First-principles data

Formula; System; Theory; Remark; Energy relative to AbC AcA stacking [meV per unit cell]; Interlayer separation measured between the facing planes of atoms [Å]; ΔV (top vacuum − bottom vacuum) [mV]
antiparallel bilayer of H-WTe2 on HfS2 in AbC CbC stacking; stacking sequence read from the bottom up, capital letters denote anions, lattice-matched by strain; LDA; "not checked against measurements; rough, as the gap is nearly or fully closed"; 89.55; 3.676; 513.4